We ran GGA-PBEsol on a neutral antimony vacancy (next to 5 Ga and 2 Sb) in ordered In₀.₂₅Ga₀.₇₅As₀.₂₅Sb₀.₇₅ (space group Cm) (simulation box of 32 atoms) and found that its density of states within about 0.4 eV of the Fermi level is 0.410 states/eV per atom.

When Ga substituting for Co in Co2HfSi2 (space group I4/mmm) (1 in 10) is calculated with r2SCAN meta-GGA, the density of states within about 0.4 eV of the Fermi level is 0.499 states/eV per atom.

We ran r2SCAN+SOC on a neutral titanium-on-aluminum antisite (next to 8 Al and 4 Mo) in Al5 Mo1 Ti2 (space group P4/mmm) (simulation box of 32 atoms) and found that its density of states within about 0.4 eV of the Fermi level is 0.613 states/eV per atom.

When Ca substituting for Zr in ZrTe (space group P-6m2) (12.5% Ca) is calculated with GGA-PBEsol, the density of states within about 0.4 eV of the Fermi level is 0.581 states/eV per atom.